Simulation summary

Formula	Case	Method	Remark	Result
the aqueous cleavage of the Si-O bond of Si(OH)3-OSiH3 (a cluster model of SiO2) by OH⁻	2 further explicit waters, etchant at 1 mol/L, associative path	ωB97M-V/C-PCM//B3LYP-D4	this method missed its lab check	complexation free energy at 25 °C (reactant complex minus separated reactants) -29.8 kJ mol⁻¹; ΔG_TS1 relative to the sum of the isolated reactants (Si–O bond making, T = 25 °C) 14.4 kJ mol⁻¹; ΔG(INT) vs. separated reactants (adduct, 25 °C) -14.7 kJ mol⁻¹; Gibbs energy of the Si–O cleavage transition state (TS2) at 25 °C measured from the reactants at infinite separation 9.8 kJ mol⁻¹; Gibbs free energy of the product complex relative to the separated reactants at 25 °C -37.9 kJ mol⁻¹
the gas-phase dissociative ionization e⁻ + MoCl4(NEt2) → MoCl3(NEt2)⁺ + Cl + 2 e⁻	-	ωB97M-V//ωB97X-D3(BJ)	not checked against measurements	thermochemical threshold E_th(0 K) 9.76 eV
Rh(111) with a quarter monolayer of S	-	r²SCAN+rVV10	the slab's magnetism may be an artefact; the added element's arrangement is assumed	work function Φ 5.38 eV
α-cristobalite SiO2(101) with 4.9 single silanols per nm²	reaction O-TaCl4* + H → O-TaCl3* + HCl (ligand's removal by a hydrogen atom; following O-H* + TaCl5 → O-TaCl4* + HCl; the grafted Ta is bonded to one O and one OH of the surface), 1.63 nm² cell	r²SCAN+rVV10	no other adsorption site was searched	vibrational zero-point contribution to the adsorption energy ΔE_ads in the pre-reaction complex 0.02 eV